Calculated properties

crystal, space group, case, functional, density of states within about 0.4 eV of the Fermi energy [states/eV per atom]
VTi7Si8, Pmmm, "Ta-for-Ti substitution (Ta_Ti) (site 5 of 5), 1 in 14", r²SCAN, 0.593